We ran r2SCAN-D4//ωB97X-D3(BJ) on the reactant complex of the gas-phase ligand exchange Rh(acac)(cod) + AlCl3 → Rh(cod)Cl + Al(acac)Cl2 (singlet; acac: acetylacetonate, cod: 1,5-cyclooctadiene) (remark: not checked against measurements) and found that its enthalpy at 298 K relative to the separated reactants is -139.5 kJ/mol.
We ran PBE0-D3(BJ)//ωB97X-D3(BJ) on the reactant complex of the gas-phase protolysis Ga(C2H5)F2 + HF → GaF3 + C2H6 (singlet) (remark: not checked against measurements) and found that its enthalpy at 298 K relative to the separated reactants is -45.2 kJ/mol.
We ran PW6B95-D3(BJ)//ωB97X-D3(BJ) on the product complex of the gas-phase ligand exchange Rh(acac)(cod) + BCl3 → Rh(cod)Cl + BCl2OC(CH3)(CHC(CH3)(O)) (singlet; acac: acetylacetonate, cod: 1,5-cyclooctadiene) (remark: not checked against measurements) and found that its enthalpy at 298 K relative to the separated reactants is -146.8 kJ/mol.
We ran r2SCAN-D4//ωB97X-D3(BJ) on a ligand-exchange intermediate for AlF₃(g) + Ga(CH₃)₃(g) → Al(CH₃)F₂(g) + Ga(CH₃)₂F(g) (singlet, with both the reactant and the product bonds) (remark: not checked against measurements) and found that its enthalpy at 298 K relative to the separated reactants is -127.5 kJ/mol.